First-principles data

Q: What does r2SCAN+rVV10 shifted to the HSE06 gap give for AgInSiSe4 (space group I-4)?
A: The long-wavelength limit of the optical refractive index n∞ is 2.55, the electronic contribution to the dielectric constant is 6.51, the RI at 589 nm is 2.78, the double refraction at long wavelengths is 0.054, the birefringence at 589 nm is 0.065 and the direct absorption edge (α = 1 μm⁻¹) is 2.51 eV.

Task: estimate the r2SCAN shifted to the HSE06 gap + spin-orbit coupling result for Sr₂Bi₂O₂Te₃ (space group C2/m).
Answer: long-wavelength limit of the optical refractive index n∞ 3.80, electronic contribution to the dielectric constant 14.5, RI at 589 nm 4.17, double refraction at long wavelengths 1.791, birefringence at 589 nm 2.311 and direct absorption edge (α = 1 μm⁻¹) 0.89 eV

Task: estimate the r2SCAN+rVV10 shifted to the HSE06 gap result for CsKSiSe₂S (space group C2/m).
Answer: long-wavelength limit of the optical refractive index n∞ 1.98, electronic contribution to the dielectric constant 3.91, RI at 589 nm 2.04, double refraction at long wavelengths 0.140, birefringence at 589 nm 0.172 and Vd 20

Q: What does r2SCAN shifted to the HSE06 gap give for Mg₂RuO₄ (space group P4₁22)?
A: The long-wavelength limit of the optical refractive index n∞ is 2.76, the electronic contribution to the dielectric constant is 7.61, the RI at 589 nm is 1.60, the double refraction at long wavelengths is 0.354, the birefringence at 589 nm is 0.658 and the direct absorption edge (α = 1 μm⁻¹) is 1.14 eV.